First-principles data

Crystal & Symmetry & System & Functional & Result & lab value \\
\hline
C40 TaSi2 & P6422 & - & DFT (r2SCAN) & cell length a 4.780 Å; length of lattice vector c 6.554 Å; mass per unit volume 9.109 g cm⁻³; mean NN distance 2.566 Å & a = 4.783 Å (CrSi2 type), density 9.1 g/cm³ (C40) \\
Ti3Se2S4 & C2/m & at 2 GPa & r2SCAN+D3(BJ) & cell length a 5.921 Å; b-axis lattice constant 10.25 Å; length of lattice vector c 5.654 Å; mass per unit volume 4.158 g cm⁻³; mean NN distance 2.424 Å; shortest Se nearest-neighbour distance 2.516 Å & - \\